Simulation summary

[DFT-r2SCAN] CaScAu in No. 189: crystallographic density D_x = 6.376 g/cc, ⟨d_NN⟩ = 2.905 Å, lattice constant a = 7.436 Å, cell length c = 4.601 Å, ⟨d⟩ from the Ca site to its 12 NNs = 3.262 Å
[DFT-r2SCAN] Zn₃Hg₅Se₄Te₄ in No. 8, P1 order with 58% unlike pairs: crystallographic density D_x = 7.051 g/cc, ⟨d_NN⟩ = 2.589 Å, lattice constant a = 15.20 Å, unit-cell parameter b = 8.704 Å, cell length c = 7.212 Å, ∠(a, c) of the conventional cell = 90.14 degrees
[DFT-PBEsol] LuMoFe in Imma: crystallographic density D_x = 11.04 g/cc, ⟨d_NN⟩ = 2.716 Å, lattice constant a = 5.127 Å, unit-cell parameter b = 5.305 Å, cell length c = 7.230 Å, ⟨d⟩ from the Lu site to its 16 NNs = 3.072 Å
[DFT-r2SCAN] VMoMnGe in No. 216 (remark: not the ground state; doubtful): crystallographic density D_x = 8.274 g/cc, ⟨d_NN⟩ = 2.615 Å, lattice constant a = 6.040 Å, ⟨d⟩ from the Mo site to its 8 NNs = 2.615 Å
[r2SCAN+D3(BJ)] C₃Se₈ in No. 2: crystallographic density D_x = 4.255 g/cc, ⟨d_NN⟩ = 1.905 Å, lattice constant a = 4.490 Å, unit-cell parameter b = 9.670 Å, cell length c = 12.39 Å, mean first-shell distance ⟨R⟩ for the Se site = 2.101 Å
[DFT-r2SCAN] Sc₂Te in No. 186: crystallographic density D_x = 4.539 g/cc, ⟨d_NN⟩ = 2.908 Å, lattice constant a = 3.817 Å, cell length c = 12.61 Å, ⟨d⟩ from the Te site to its 6 NNs = 2.910 Å
[rev-vdW-DF2] MnS₂ in No. 42: crystallographic density D_x = 4.105 g/cc, ⟨d_NN⟩ = 2.268 Å, lattice constant a = 3.086 Å, unit-cell parameter b = 11.79 Å, cell length c = 5.295 Å, ⟨d⟩ from the Mn site to its 6 NNs = 2.271 Å [experiment: MnS2 (hauerite, Pa-3): density = 3.46 g/cm³ (from specific gravity)]
[DFT-HSE06] elpasolite Cs₂LiLaI₆: crystallographic density D_x = 4.226 g/cc, ⟨d_NN⟩ = 3.275 Å, lattice constant a = 12.26 Å, ⟨d⟩ from the La site to its 6 NNs = 3.139 Å [experiment: Cs2LiLaI6 (elpasolite, Fm-3m): density = 4.3 g/cm³ (approximate value, Ce-doped)]
[DFT-r2SCAN] Ta₄Pd₃Au in No. 6: crystallographic density D_x = 15.34 g/cc, ⟨d_NN⟩ = 2.670 Å, lattice constant a = 5.345 Å, unit-cell parameter b = 4.604 Å, cell length c = 5.461 Å, ∠(a, c) of the conventional cell = 92.46 degrees
[DFT-r2SCAN] Y₄SnBiS₂ in No. 10: crystallographic density D_x = 5.974 g/cc, ⟨d_NN⟩ = 2.912 Å, lattice constant a = 7.241 Å, unit-cell parameter b = 4.183 Å, cell length c = 7.275 Å, ∠(a, c) of the conventional cell = 109.5 degrees
[DFT-HSE06] Si4AsN3O2 in Cc, P1 order with 31% unlike pairs: crystallographic density D_x = 3.264 g/cc, ⟨d_NN⟩ = 1.731 Å, lattice constant a = 11.83 Å, unit-cell parameter b = 9.091 Å, cell length c = 5.590 Å, ∠(a, c) of the conventional cell = 117.8 degrees
[r2SCAN+D3(BJ)] Mo₂TiVSe₈ in No. 25: crystallographic density D_x = 6.175 g/cc, ⟨d_NN⟩ = 2.512 Å, lattice constant a = 3.330 Å, unit-cell parameter b = 12.76 Å, cell length c = 5.840 Å, ⟨d⟩ from the Ti site to its 6 NNs = 2.547 Å